Q: What does r²SCAN+rVV10//rev-vdW-DF2 give for the elementary step Al(CH₃)Cl* + * → Al(CH₃)* + Cl* on Al₃Ta(110) with Al termination (remark: this method puts whole depositions too far uphill)?
A: The reaction energy (each species adsorbed separately) is 0.54 eV.

Q: What does PBE0-D3(BJ) give for gaseous Mg(allyl)2?
A: The dipole moment is 0.53 D, the HOMO energy is -5.74 eV, the calculated HOMO-LUMO gap is 4.89 eV, the zero-point energy is 360.0 kJ/mol, the standard entropy at 298 K is 389 J/(mol K) and the harmonic wavenumber of the strongest infrared band is 1563 cm-1.

Task: estimate the LAK on r²SCAN geometries result for an O atom (bonded to 1 In, 1 Ga and 2 Zn; 2.96 Å from the defect) at an O vacancy holding two H (charge 0; as two H on metals; the missing O was bonded to 2 In, 1 Ga and 1 Zn; nearest metals Ga at 1.7 Å, Zn at 2.0 Å, In at 2.2 Å, In at 2.6 Å and Zn at 3.3 Å) in a-InGaZnO₄ obtained at a quenching rate of 3 K ps⁻¹ (remark: such values missed their lab check; a learned potential made the glass).
Answer: quadrupole coupling C_Q of ¹⁷O -3.68 MHz

Q: What does PBEsol on r²SCAN+rVV10 geometries give for an unsupported 6-cation-layer HfO₂ (110) slab cleaved from the tetragonal P42/nmc phase (indexed with a = 3.6 Å, b = 3.6 Å, c = 5.2 Å, 2 × (O → NH) per 26 Å² on each surface) (remark: not checked against measurements; it may have no barrier to the lower form; sensitive to the arrangement of H; only metastable)?
A: The magnitude of the difference between its faces' vacuum levels is 0.00 eV.

Task: estimate the r²SCAN-D4//ωB97X-D3(BJ) result for the gas-phase dissociative electron attachment e⁻ + TiH3Cl → TiH2Cl + H⁻ (remark: not checked against measurements).
Answer: thermochemical threshold energy at 0 K 1.74 eV

Q: What does HSE06 hybrid DFT give for V_O near an interface of HfO₂/SiO₂/Si(110) (1.6 Å into the amorphous SiO2 from interface 2, the first interface of SiO2 with HfO2, at a site bonded to 2 Si) (remark: one site in one model; not converged with the cell's size; this method missed its lab check)?
A: The effective correlation energy U (charge +1) is -2.86 eV.

Q: What does RPBE give for the asymmetric 61° grain boundary (1 -1 0 1)/(8 -3 -5 -7) in hcp Ru (remark: not checked against measurements)?
A: The grain boundary energy is 1.95 J/m².

Q: What does B2GP-PLYP-D3(BJ)//ωB97X-D3(BJ) give for electron-impact ion-pair formation from gas-phase P(OH)₂ yielding P(OH)⁺ and OH⁻ (remark: not checked against measurements)?
A: The thermochemical threshold energy at 0 K is 10.67 eV.

Task: estimate the r²SCAN with HSE06 band edges result for interstitial C (Cᵢ) in monoclinic HfO₄Zr (P2₁) (ordered alloy, at the chemical-potential limit that minimizes the defect formation energy, μ_C = 0 eV referenced to the element) (remark: a lower state may be missing; an unsure finite-size correction; not checked against measurements).
Answer: formation energy with Fermi level at valence band top (charge +4) -5.48 eV

Q: What does r2SCAN meta-GGA give for the hcp Ru(0001) / B20 RhSi(001) junction (listed from the bottom up, matched at 14:4 surface cells, strained by up to 0.5%, each crystal's close-packed rows turned from the last one's by 9°) (remark: an idealized interface)?
A: The interlayer spacing (between the lower Ru and the upper RhSi) is 2.29 Å, the shortest Ru-Si distance (between the lower Ru and the upper RhSi) is 2.29 Å and the shortest Ru-Rh distance (between the lower Ru and the upper RhSi) is 2.71 Å.

Q: What does r²SCAN+rVV10 give for beryllium- and hafnium-codoped wurtzite AlN, with 12.5% and 12.5% of cation sites occupied, respectively (no applied stress, one SQS realization with cell contents Al₃₆Be₆Hf₆N₄₈) (remark: not checked against measurements)?
A: The lattice constant a is 3.153 Å and the lattice constant c is 4.909 Å.

Q: What does r2SCAN meta-GGA give for a complex of added fluorine and a trivalent silicon center (back-bonded to three C) near the interface in SiO₂-covered 4H-SiC(11-20) (interface 1, 0.8 Å inside the 4H-SiC) (remark: one site in one model; a lower structure may be missing; the same calculation in HSE06 missed its lab check)?
A: The transition level above valence band of 4H-SiC (+1/0) is 0.14 eV.

Task: estimate the r2SCAN meta-GGA result for an interstitial Ru atom in amorphous SiOC with 9% C and no H (q = 0, average of the lowest-energy sites of the cells) (remark: not checked against measurements; the glass is a bond-switching model).
Answer: solution energy (against bulk Ru) 3.32 eV and solution energy (against a free Ru atom) -2.95 eV

Task: estimate the ωB97M-V//r²SCAN+rVV10 result for the reaction OH* + tBuCOOH → O2CtBu* + H2O (tBuCOOH = pivalic acid) on amorphous Al₂O₃ with 7.2×10¹⁴ OH/cm² (surface cell area 1.11 nm²) (remark: not checked against measurements; one patch of a glass that a learned potential made; other bonds change too; the slab has a lower form).
Answer: reaction energy (from the separated reactants to the separated products) -0.30 eV and desorption energy of the gaseous product 1.09 eV

Q: What does DFT-LDA give for w-GaN:Sc with Sc at 50% of cation sites, filling adjacent (0001) cation layers successively (Ga₂₄Sc₂₄N₄₈ supercell, cell relaxed to zero stress, no domain walls) (remark: not checked against measurements)?
A: The elastic constant C11 is 275 GPa, the elastic constant C12 is 123 GPa, the elastic constant C13 is 127 GPa, the elastic constant C33 is 243 GPa and the elastic constant C44 is 56 GPa.

Q: What does PBEsol + non-self-consistent spin-orbit coupling on rescaled r²SCAN geometries give for a freestanding (0001) thin film (t = 0.9 nm) of hexagonal Pd₂Si (P-62m) ([11-20] transport at 300 K, slab of 5 atomic layers, each face cut at a mixed Pd–Si layer 1.75 Å above the next such layer) (remark: not checked against measurements)?
A: The ballistic conductance per width is 3.68 G₀/nm, the ballistic conductance per cross-sectional area is 0.321 ×10¹⁵ S/m², the ratio to the bulk's ballistic conductance per area is 0.917 and the ratio to the bulk's conductivity (at the same constant relaxation time) is 0.917.

Task: estimate the ωB97M-V/C-PCM//B3LYP-D4 with no outer waters result for the aqueous equilibrium [Cu(C2H4NO2)(H2O)4]⁺ + C2H4NO2⁻ ⇌ [Cu(C2H4NO2)2(H2O)] + 3 H2O (ligand, in any protonation state: glycinate) (remark: the same calculation in ωB97M-V/SMD missed its lab check).
Answer: log10 of the binding constant at 25 °C 19.5

Task: estimate the scalar-relativistic r²SCAN result for a pair of neutral F and Cs atoms in vacuum (different orbitals for different spins, lowest state found).
Answer: net number of unpaired spins (0.2 Å apart) 2, net number of unpaired spins (0.25 Å apart) 2, net number of unpaired spins (0.3 Å apart) 2, net number of unpaired spins (0.35 Å apart) 2, net number of unpaired spins (0.4 Å apart) 2 and net number of unpaired spins (0.45 Å apart) 2

Q: What does HSE06 on r²SCAN geometries give for Li interstitial at a threading edge dislocation in hexagonal GaN (P6₃mc) (Burgers vector 1/3⟨11-20⟩, line along [0001], glide plane (1-100), core structure: 5/7 ring, one defect per 10.4 Å of line) (remark: the same calculation in r2SCAN missed its lab check in Si)?
A: The binding energy to the dislocation (positive if they attract, Fermi level 1.6 eV above the valence band) is 1.79 eV and the binding energy to the dislocation (positive if they attract, Fermi level 2.8 eV above the valence band) is 3.33 eV.

Task: estimate the r2SCAN meta-GGA result for an O atom (bonded to 2 In, 1 Ga and 1 Zn; to 1 In, 1 Ga and 1 Zn without the defect; 2.54 Å from the defect) at an O vacancy holding one H (charge +1; as H on metal; the missing O was bonded to 2 In, 1 Ga and 1 Zn; nearest metals Zn at 1.8 Å, In at 2.0 Å, In at 2.1 Å, Ga at 2.8 Å and Ga at 3.5 Å) in amorphous indium gallium zinc oxide with an atomic ratio of In:Ga:Zn = 3:1:2 (remark: such values missed their lab check; a learned potential made the glass).
Answer: quadrupole coupling C_Q of ¹⁷O 3.94 MHz and field-gradient asymmetry η 0.51

Q: What does r²SCAN on HSE06 geometries give for interstitial O in MgO (Fm-3m) (charge +1, spin 1/2, about C2h symmetry, nucleus: O with 1 O at 1.32 Å and 3 Mg at 1.95 to 2.12 Å, part of the defect and with the most spin, mean of 2 alike) (remark: in a test radical the isotropic part was over 25% off the all-electron value)?
A: The isotropic ¹⁷O hyperfine coupling a is -41.9 MHz and the axial ¹⁷O hyperfine coupling b (A∥ = a + 2b) is -60.5 MHz.

Task: estimate the r²SCAN+rVV10 result for the reaction Si-H + H2S → Si-SH + H2 of one molecule with one Si-H bond in non-crystalline SiCN hydrogenated to 39 at.% H (cell formula Si₃₆N₂₂C₂₈H₅₄) (at one 1.5 Å bond picked for a low transition state, with the attacked Si bonded to 2 H, 1 N and 1 C, and the leaving H to 1 Si, at the transition state) (remark: the glass is a bond-switching model).
Answer: Bader charge of the attacked Si 2.76 e, Bader charge of the leaving H -0.38 e, Bader charge of the molecule's S -0.44 e and Bader charge of the transferred H 0.16 e

Task: estimate the harmonic transition-state theory on r²SCAN+rVV10//rev-vdW-DF2 result for the reaction TiI4* + Si* → TiI3* + SiI* on Si/Ti-terminated C54-TiSi2(131) (axes a < b < c) (remark: the same calculation in rev-vdW-DF2 missed its lab check on barriers; close to its periodic image, so may depend on the cell's size).
Answer: log10 of the forward rate constant in s⁻¹ (200 °C, per site at unit coverages) 0.7, log10 of the forward rate constant in s⁻¹ (300 °C, per site at unit coverages) 2.8 and log10 of the forward rate constant in s⁻¹ (400 °C, per site at unit coverages) 4.2

Q: What does r²SCAN-D4//ωB97X-D3(BJ) give for the gas-phase ion-pair formation e⁻ + Ga(NEtMe)2 → Ga(NEtMe)⁺ + NEtMe⁻ + e⁻ (remark: not checked against measurements)?
A: The thermochemical threshold energy at 0 K is 7.75 eV.